DFT results

According to r2SCAN, AlBr<sub>5</sub>SeTeY<sub>2</sub> (space group C2) has a net moment of 0.00 μB per atom. At the r²SCAN+rVV10 level, CsKO<sub>3</sub>Sn<sub>2</sub> (space group R-3m) shows a net moment of 0.00 μB per atom. At the r²SCAN+rVV10 level, KPS<sub>2</sub> (space group Cc) shows a net moment of 0.00 μB per atom. According to r2SCAN, MgMo<sub>2</sub>N<sub>3</sub> (space group P6<sub>3</sub>/mmc) has a net moment of 0.00 μB per atom. According to r²SCAN+U, SmCuO3 (space group R-3c) (remark: 4f moments left out) has a net moment of 0.00 μB per atom. According to HSE06, Ni6SiO8 (space group Fm-3m) has a net moment of 0.00 μB per atom. At the r2SCAN level, As<sub>2</sub>Li<sub>2</sub>Si (space group Fdd2) shows a net moment of 0.00 μB per atom. At the rev-vdW-DF2 level, CaN<sub>4</sub>Ta<sub>2</sub> (space group R-3m) shows a net moment of 0.00 μB per atom. At the r2SCAN level, NaRhS<sub>2</sub> (space group R-3m) shows a net moment of 0.00 μB per atom. At the r²SCAN+U level, Be<sub>2</sub>Fe<sub>2</sub>GeO<sub>8</sub>Si (space group R3) (remark: the magnetic order is undecided) shows a net moment of 0.00 μB per atom. According to r2SCAN, Co5Si9P (space group R3m) has a net moment of 0.00 μB per atom. At the r²SCAN+rVV10 level, AgBa (space group Cmcm) shows a net moment of 0.00 μB per atom. At the r²SCAN+rVV10 level, Mn<sub>3</sub>PbTe<sub>14</sub>Y<sub>2</sub> (space group P4mm) shows a net moment of 0.23 μB per atom. At the HSE06 level, AsO<sub>6</sub>Sb<sub>3</sub> (space group P2<sub>1</sub>3) shows a net moment of 0.00 μB per atom. At the r²SCAN+U level, CuMgV2O7 (space group P2/c) shows a net moment of 0.00 μB per atom. According to r²SCAN+D4, I<sub>2</sub>SbScTe<sub>2</sub> (space group C2/m) has a net moment of 0.00 μB per atom. At the r²SCAN+rVV10 level, TiNbTe4 (space group P2/m) shows a net moment of 0.00 μB per atom. According to r²SCANh, Mn<sub>2</sub>NiO<sub>6</sub>Pb (space group R-3) (remark: the magnetic order is undecided) has a net moment of 0.00 μB per atom. At the r²SCAN+rVV10 level, Au<sub>2</sub>Cu<sub>2</sub>S<sub>4</sub>Ti (space group P4<sub>2</sub>/mcm) shows a net moment of 0.00 μB per atom. At the r2SCAN level, Al<sub>32</sub>O<sub>47</sub> (space group P2) shows a net moment of 0.00 μB per atom. According to r2SCAN, Ge<sub>31</sub>Si (space group P3m1) has a net moment of 0.00 μB per atom. According to r2SCAN, CuOPY (space group P4/nmm) has a net moment of 0.00 μB per atom. At the r2SCAN level, Tl2Sb2O(PO4)2 (space group P21/c) shows a net moment of 0.00 μB per atom. According to HSE06, cubic indium oxide has a net moment of 0.00 μB per atom. At the r²SCAN+D4 level, Bi<sub>4</sub>Sb<sub>2</sub>Te<sub>3</sub> (space group P-3m1) shows a net moment of 0.00 μB per atom. At the r²SCAN+rVV10 level, AsGeInS (space group P3m1) shows a net moment of 0.00 μB per atom. According to HSE06, MgSnSb2 (space group I-42d) has a net moment of 0.00 μB per atom. According to r2SCAN, HfTiSnO6 (space group Pna21) has a net moment of 0.00 μB per atom. At the r²SCANh level, CdSe<sub>4</sub>SiZn (space group P222) shows a net moment of 0.00 μB per atom. According to r²SCAN+rVV10, Br<sub>4</sub>H<sub>4</sub>IIn<sub>4</sub>N (space group Cm) has a net moment of 0.00 μB per atom. At the PBEsol level, Au<sub>3</sub>In<sub>2</sub>Tb (space group P6<sub>3</sub>/mmc) (remark: 4f moments left out) shows a net moment of 0.00 μB per atom. According to r2SCAN, Ac<sub>2</sub>HgPd (space group Amm2) has a net moment of 0.00 μB per atom.